First-principles data

Within r2SCAN+rVV10, a surface Ge atom (bonded to H and 2 Ge, and to Cl of the adsorbate; level with the adsorbate-free surface's top heavy atom) beside reacted SOCl2 (split into ClOS (on Si) and Cl (on Ge)) on Si0.5Ge0.5(100)(2×1) surface with one hydrogen atom bonded to each end of every dimer (coverage = 0.82/nm2) (remark: one random arrangement of the alloy; other products may be lower) is found to have a Ge–H bond length of 1.54 angstrom, a minimum Ge–Ge bond length of 2.43 angstrom, a maximum bond distance r_max(Ge–Ge) of 2.44 angstrom and a substrate–adsorbate bond distance d(Ge–Cl) of 2.19 angstrom.